Computed values

r2SCAN+rVV10 with HSE06 band edges run on hexagonal LaCu₂(0001) deposited on hexagonal AlN(112̄0), fit 2 (remark: this method failed a lab check: a barrier's change between two metals on one substrate) finished: n-SBH = 2.65 eV, p-SBH = 3.00 eV
r2SCAN+rVV10 run on fcc Pt(110)/orthorhombic Rb₂ZnCl₄(001) stack finished: shortest nearest-neighbour distance across the interface = 2.42 Å, interface dipole potential step ΔV = 1.93 eV
r2SCAN+rVV10 run on Au(111) on HfN(110) (rock salt structure) finished: ideal work of separation (W_sep) = 3.16 J m-2, W_adh (upper limit 2 × metal surface energy) = 2.45 J m-2, contact angle (CA) = 0 °, metal–substrate distance = 2.32 Å
r2SCAN run on Ta₄CN₃ in P6̄m2, #187 finished: ΔE_f = -1.08 eV atom⁻¹
HSE06 with spin–orbit coupling run on GaSb₀.₉₃₇₅As₀.₀₆₂₅/AlSb₀.₅As₀.₅ heterojunction, pseudomorphic on GaSb(001) finished: conduction-band edge of AlSb0.5As0.5 above that of GaSb0.9375As0.0625 = 0.221 eV, valence-band edge of GaSb0.9375As0.0625 above that of AlSb0.5As0.5 = 0.599 eV, theoretical band gap E_g of GaSb0.9375As0.0625 = 0.500 eV, theoretical band gap E_g of AlSb0.5As0.5 = 1.32 eV
r2SCAN+rVV10 run on Li(110) on top of Ti-terminated Ti₃SiC₂(0001) (312 MAX type) finished: ideal work of separation (W_sep) = 2.20 J m-2, W_adh (upper limit 2 × metal surface energy) = 1.10 J m-2, contact angle (CA) = 0 °, metal–substrate distance = 2.65 Å
r2SCAN run on MnNaAs in P4/nmm, #129 finished: mass per unit volume = 4.14 g/cm³, cohesion energy = 3.08 eV atom⁻¹; vs expt.: density = 4.09 g/cm³ (Cu2Sb type, measured density)
r2SCAN+rVV10 run on tetragonal TaAs(103)/cubic VN(100) stack finished: separation work = 1.23 J m-2, shortest nearest-neighbour distance across the interface = 2.13 Å, contact potential V_c = 1.18 eV
HSE06 with spin–orbit coupling run on Al0.25In0.75As/In0.1875Al0.8125As0.375Sb0.625 heterojunction, pseudomorphic on Al0.25In0.75As(001) finished: conduction-band edge of In0.1875Al0.8125As0.375Sb0.625 above that of Al0.25In0.75As = 0.941 eV, valence-band edge of Al0.25In0.75As above that of In0.1875Al0.8125As0.375Sb0.625 = -0.310 eV, theoretical band gap E_g of Al0.25In0.75As = 0.851 eV, theoretical band gap E_g of In₀.₁₈₇₅Al₀.₈₁₂₅As₀.₃₇₅Sb₀.₆₂₅ = 1.48 eV
r2SCAN+rVV10 with HSE06 band edges run on film of trigonal MgCl₂(0001) on hexagonal MoTe₂(0001) finished: valence-band edge of MgCl₂ above that of MoTe₂ = -3.90 eV, conduction-band edge of MgCl₂ above that of MoTe₂ = 1.90 eV
r2SCAN+rVV10 with HSE06 band edges run on P63mc InN(10-10) on Fd-3m ZnGa2O4(111), fit 2 finished: valence-band edge of InN above that of ZnGa₂O₄ = 1.82 eV, conduction-band edge of InN above that of ZnGa₂O₄ = -1.91 eV
r2SCAN+rVV10 with HSE06 band edges run on Cr(110) on top of ThO₂(110) (fluorite type) finished: n-SBH = 1.84 eV